Computed values

At the RPBE ΔSCF on r2SCAN+rVV10 geometries level, a surface W atom (bonded to O and 10 W, and to C of the adsorbate; 1.1 Å below the adsorbate-free surface's top heavy atom) beside the adsorbed product of the step ZnEt2 → ZnEt* + Et* on O(2×1)/W(110) with threefold-hollow adsorption at θ_O = 0.5 (0.88 nm⁻² coverage) (remark: its lab check passed, but had no case like this; the product may have lower forms) shows a BE(W 4f7/2) relative to the Fermi edge with single-line experimental calibration of 31.56 eV and a W 4f7/2 BE shift from the substrate signal of 0.17 eV.